{"compound": "a-In-Zn-O (cation ratio In:Zn = 2:1)", "system": "O atom (bonded to 4 In at 2.18 to 2.23 Å), defect-free, quenched sample 3", "method": "LAK on r²SCAN geometries", "remark": "such values missed their lab check; a learned potential made the glass", "electric quadrupole coupling constant C_Q of the O-17 nucleus [MHz]": -1.56}